Calculated properties

When AuIrZr2 (space group #26) is calculated with r2SCAN, the formation enthalpy is -0.82 eV per atom.
We ran SevenNet-l3i5 (machine-learned potential) on Al2Fe3Si (space group #164) and found that its lowest optical phonon frequency at Γ (imaginary shown as negative) is 204.3 1/cm.
We ran PBEsol on Ga2CoIr2FeZr2 (space group #115) and found that its formation enthalpy is -0.57 eV per atom.
When TiRu2Ga (space group Fm-3m) (on the lattice of TiCo2Ga) is calculated with PBEsol+DMFT, the calculated E_g is 0.00 eV.
We ran HSE06 on MoCa2SeO8 (space group #82) and found that its length of lattice vector a is 5.164 angstrom, its c lattice constant is 11.56 angstrom, its density is 4.127 g/cc, its average distance from each atom to its closest neighbor is 1.828 angstrom, its shortest Mo–X distance (X in the first shell) is 1.764 angstrom and its longest center-to-vertex distance in the Mo coordination polyhedron is 1.764 angstrom.
We ran PBEsol on Y3P2 (space group R-3m) and found that its elastic stiffness constant C33 is 111.9 GPa, its elastic stiffness constant C44 is 11.06 GPa, its Poisson's ratio (Hill) is 0.335, its longitudinal sound speed in the polycrystalline material is 4.634 km/s, its polycrystalline transverse sound velocity is 2.308 km/s and its Debye temperature Θ_D from the average sound velocity is 262.6 K.
When SnAu2F8 (space group P-1) is calculated with LMBJ (remark: doubtful), the electron band mass is 4.75 m0.
We ran r2SCAN on TaRuNiSi3 (space group R3m) and found that its V/N is 15.1 Å³ per atom.
We ran BLYP+D3(BJ) on CdK4As2 (space group #166) and found that its formation enthalpy is -0.57 eV per atom.
When Pb3Ti2 (space group #43) is calculated with r2SCAN, the density is 10.04 g/cc, the average distance from each atom to its closest neighbor is 2.894 angstrom, the length of lattice vector a is 13.04 angstrom, the unit-cell parameter b is 13.63 angstrom, the c lattice constant is 5.343 angstrom and the avg. NN distance at the Pb site (12 neighbors) is 3.296 angstrom.
When AsCl5 (space group #12) (P = 2 GPa) is calculated with rev-vdW-DF2, the electron band mass is 0.39 m0.
We ran PET-OMat-S (machine-learned potential) on Co2TiSi2 (space group I4/mmm) and found that its shear modulus (VRH average) is 74.62 GPa, its isotropic Young's modulus in the Voigt–Reuss–Hill (VRH) scheme is 195.9 GPa, its elastic stiffness constant C11 is 248.8 GPa, its elastic stiffness constant C12 is 135.7 GPa, its elastic stiffness constant C13 is 124.8 GPa and its elastic stiffness constant C33 is 302.0 GPa.